{"compound": "reaction Mo(CH2CHCH2)Cp(CO)2* → Mo(CH2CHCH2)Cp(CO)* + CO* on Mo(110) precovered with 4.6 H per nm²", "system": "supercell area of 1.75 nm²", "method": "harmonic transition-state theory on optB88-vdW//rev-vdW-DF2", "remark": "the same calculation in rev-vdW-DF2 missed its lab check on clean surfaces' barriers; may be too fast, as any rise to the separated fragments isn't counted", "log10(reaction probability per collision from the gas) at 300 °C, site blocking by the layer ignored": 0.0}